Calculated properties

crystal	symmetry	case	theory	result
2H-TaS2	P63/mmc	sheet, 2 layers	PBE+D3(BJ)	mean nearest-neighbor separation 2.470 Å; thickness excluding van der Waals radii 9.034 Å; mean interlayer spacing ⟨d⟩ 5.889 Å
ordered W0.75Mo0.25Te1.75Se0.25	Pm	2D form, 2 layers thick	PBE+D3(BJ)	mean nearest-neighbor separation 2.712 Å; thickness excluding van der Waals radii 24.11 Å; mean interlayer spacing ⟨d⟩ 13.42 Å
CaBGeP	P4/nmm	(100)-oriented surface, 10.0 Å slab	DFT-PBEsol	mean nearest-neighbor separation 2.195 Å; geometric slab thickness excluding atomic radii 8.369 Å; shortest interatomic distance 1.817 Å
MnCo2Au	Pmm2	(110)-oriented surface, 6.4 Å slab	DFT-PBE	mean nearest-neighbor separation 2.449 Å; geometric slab thickness excluding atomic radii 4.504 Å; shortest interatomic distance 2.299 Å
ordered Mg0.4Hg0.2Zn0.4Te	R3m	(11-20)-oriented surface, 4.5 Å slab	DFT-PBE	mean nearest-neighbor separation 2.680 Å; geometric slab thickness excluding atomic radii 3.028 Å; shortest interatomic distance 2.594 Å
WMoTe2Se2	-	sheet	DFT-PBEsol	mean nearest-neighbor separation 2.598 Å; thickness excluding van der Waals radii 3.725 Å; a 3.286 Å; b-axis lattice constant 6.223 Å; average distance from Te to its 3 nearest neighbors 2.810 Å; average distance from Se to its 3 nearest neighbors 2.503 Å
trigonal Te	P3121	(0001)-oriented surface, 9.9 Å slab	DFT-PBE	mean nearest-neighbor separation 2.806 Å; geometric slab thickness excluding atomic radii 7.143 Å; shortest interatomic distance 2.723 Å
TaNbC	P3m1	(11-20)-oriented surface, 6.3 Å slab	DFT-PBE	mean nearest-neighbor separation 2.116 Å; geometric slab thickness excluding atomic radii 4.577 Å; shortest interatomic distance 2.082 Å
VPtSi	-	slab cut parallel to the (110) plane, roughly 8 angstroms thick, using the ordered phase's crystallographic axes, outermost silicon atoms replaced by zirconium	DFT-PBEsol	mean nearest-neighbor separation 2.483 Å; thickness excluding van der Waals radii 7.063 Å; nearest-neighbour distance from a substitution site to the rest of the slab 2.661 Å
rhombohedral In2O3	-	(0001)-oriented surface, 9.7 Å slab	DFT-PBEsol	mean nearest-neighbor separation 2.078 Å; geometric slab thickness excluding atomic radii 7.356 Å; shortest interatomic distance 1.989 Å
PtSeTe	P3m1	(11-20)-oriented surface, 3.9 Å slab	DFT-PBE	mean nearest-neighbor separation 2.522 Å; geometric slab thickness excluding atomic radii 2.450 Å; shortest interatomic distance 2.511 Å
EuGaAl2As	P3m1	(11-20) surface, 4.2 Å film	DFT-PBEsol	mean nearest-neighbor separation 2.616 Å; geometric slab thickness excluding atomic radii 2.881 Å; shortest interatomic distance 2.492 Å
IrO2	P42/mnm	(110) surface, 12.6 Å film	DFT-PBEsol	mean nearest-neighbor separation 1.950 Å; geometric slab thickness excluding atomic radii 11.91 Å; shortest interatomic distance 1.926 Å
K5Ca2Bi3	I4/mmm	(100)-oriented surface, 5.7 Å slab	DFT-PBE	mean nearest-neighbor separation 3.428 Å; geometric slab thickness excluding atomic radii 8.521 Å; shortest interatomic distance 3.186 Å
beta-PtI2	P21/c	(010)-oriented surface, 12.8 Å slab	DFT-PBEsol	mean nearest-neighbor separation 2.577 Å; geometric slab thickness excluding atomic radii 10.84 Å; shortest interatomic distance 2.524 Å
InAs	-	(110) film, about 9 Å thick, with Sb for the outermost As	DFT-PBEsol	mean nearest-neighbor separation 2.647 Å; thickness excluding van der Waals radii 7.521 Å; nearest-neighbour distance from a substitution site to the rest of the slab 2.757 Å